TaNb14Ir (Cmmm, No. 65), neutral vacancy on the niobium sublattice (V_Nb) (site 6 of 6), cell size N_atoms = 32
functional: optPBE-vdW
density of states within about 0.4 eV of the Fermi level: 1.166 states/eV per atom

Li2Ba2ZrS5 (C2/m), (010) surface, 6.0 Å film
functional: HSE06
electron affinity: 3.6 eV

PtAg (010) (Pmmn, No. 59), 11.8 Å slab
functional: HSEsol+SOC
remark: doubtful: the cells may differ in a second way, such as a distortion that only some of them made, so their differences needn't come from the stated change
work function: 5.1 eV

Hf2Si (I4/mcm), W substituting for Si, 1 in 8
functional: r2SCAN
density of states within about 0.4 eV of the Fermi level: 0.614 states/eV per atom

Mg2Cd2HgS5 (010) (Cm, No. 8), 6.1 Å slab
functional: HSE06
electron affinity: 3.5 eV

InGa2Al3Sb2P4 (P1, No. 1)
functional: PBEsol
formation energy: -0.3 eV/atom

La3PSe2 (C2/m), (010) surface, 12.7 Å film
functional: HSE12s
work function: 2.5 eV

Sr3Zn3Si2Ge (R32, No. 155)
functional: PBEsol
formation energy: -0.5 eV/atom